Simulation summary

With DFT-LDA, we obtain for HfSnSSe<sub>3</sub> (P3m1, trigonal) (remark: doubtful: the gap is so narrow that the bands may be inverted) a harmonic average of the effective mass of holes over crystal directions of 0.270 m_e. Calculations on FeNiP<sub>2</sub>I<sub>2</sub> (Pm, monoclinic) (at 6 GPa) with DFT-LDA yield an atomic volume of 17.3 Å³/atom.